Calculated properties

With transition-state theory on ωB97M-V//r²SCAN+rVV10, we obtain for bis(ethylbenzene)molybdenum adsorbed on a full inhibitor layer of butanal (bound by butanal → C4H8O*; 0.9 per nm²) on a-Si3N4 surface bearing 4.3 NH2 groups and 4.3 NH groups per nm² (1.16 nm² supercell, gas pressure 10 Pa) (remark: not checked against measurements; crowded by its periodic images; one patch of a glass that a learned potential made; the slab has a lower form; with estimated vibrations) a log10 of the equilibrium fractional coverage by the intact molecule, ignoring reactions (250 °C) of -2.8. Calculations on Mo(C6H6)2 adsorbed on a full inhibitor layer of (dimethylamino)trimethylsilane (bound by SiMe3(NMe2) + H* → SiC3H9* + C2H7N; 2.8 per nm²) on amorphous SiO2 with 4.1 OH/nm² (1.45 nm² supercell, gas pressure 10 Pa) with transition-state theory on HSE06-D3(BJ)//r²SCAN+rVV10 (remark: not checked against measurements; a structure isn't fully relaxed; one patch of a glass that a learned potential made; the slab has a lower form; with estimated vibrations) yield a log10 of the equilibrium fractional coverage by the intact molecule, ignoring reactions (250 °C) of -7.1. Calculations on tetrakis(dimethylamido)hafnium adsorbed on pristine Ru(0001) (1.01 nm² supercell, gas pressure 10 Pa) with transition-state theory on r²SCAN+rVV10 (remark: crowded by its periodic images) yield a log10 of the equilibrium fractional coverage by the intact molecule, ignoring reactions (250 °C) of 0.0. Calculations on tetrakis(dimethylamido)hafnium adsorbed on a full inhibitor layer of (dimethylamino)trimethylsilane (bound by SiMe3(NMe2) → SiC4H12N* + CH3*; 0.9 per nm²) on pristine amorphous Al2O3 (1.11 nm² supercell, gas pressure 10 Pa) with transition-state theory on HSE06-D3(BJ)//r²SCAN+rVV10 (remark: not checked against measurements; one patch of a glass that a learned potential made; with estimated vibrations) yield a log10 of the equilibrium fractional coverage by the intact molecule, ignoring reactions (250 °C) of -3.6.